Calculated properties

Formula & Space group & Case & Theory & Average Ta 4f7/2 core-electron binding energy (CEBE) in the core-hole approach [eV] & Span of 4f7/2 XPS binding energies over all tantalum sites [eV] \\
\hline
Ta$_3$Al$_2$C & P4$_1$32, #213 & element: Ta & r2SCAN, with a core hole & 22.68 & 0.00 \\